DFT results

We ran r2SCAN+D3(BJ) on HfZr$_{2}$S$_{6}$ (C2/m, #12) and found that its hole mass (harmonic mean over directions) is 0.795 m_e. When CdHg$_{2}$ZnTe$_{3}$S (Cm, #8) is calculated with r2SCAN meta-GGA (remark: doubtful: the gap is so narrow that the bands may be inverted), the hole mass (harmonic mean over directions) is 0.092 m_e. When ScPS$_{2}$Se$_{2}$ (C2, #5) is calculated with DFT (PBEsol), the hole mass (harmonic mean over directions) is 1.083 m_e, the shear modulus (Hill average) is 15.25 GPa, the Young's modulus (Hill average) is 38.63 GPa, the Poisson's ratio (Hill average) is 0.267 and the longitudinal speed of sound in a polycrystal is 3.725 km/s. We ran MGGAC on Cs$_{2}$PbBrI$_{3}$ (Immm, #71) and found that its hole mass (harmonic mean over directions) is 0.317 m_e.